Calculated properties

formula	case	theory	remark	total spin-up minus spin-down population of the Si atoms [electrons]	total spin-up minus spin-down population of the Ta atoms [electrons]
diamond cubic silicon	tantalum interstitial (Ta_i), +2 charge state, S = 3/2, nearly tetrahedral (Td) symmetry	r2SCAN on HSE06 geometries	sensitive to the k-mesh	2.05	0.95